Calculated properties

A molybdenum-for-aluminum substitution in 2H-aluminum nitride (charge 0, spin 1/2, about Cs symmetry, nucleus: Al with 4 N at 1.88 to 1.89 Å, 3.13 Å from the atom with the most spin, mean of 2 alike) was studied in r2SCAN on HSE06 geometries (remark: the ground state is unsure; the isotropic part lacks core polarization), where its isotropic ²⁷Al hyperfine coupling a equals 20.0 MHz and its axial ²⁷Al hyperfine coupling b (A∥ = a + 2b) equals 1.75 MHz.
Within DD-PBE0 on HSE06 geometries, the silicon-oxygen pair (Si_Al–O_i) in alpha-alumina (charge 0, spin 1/2, about C1 symmetry, nucleus: Al with 7 O at 1.87 to 2.15 Å, 1.87 Å from the atom with the most spin) (remark: this charge is never the stable one; the isotropic part lacks core polarization) is found to have an isotropic ²⁷Al hyperfine coupling a of -33.9 MHz and an axial ²⁷Al hyperfine coupling b (A∥ = a + 2b) of 0.89 MHz.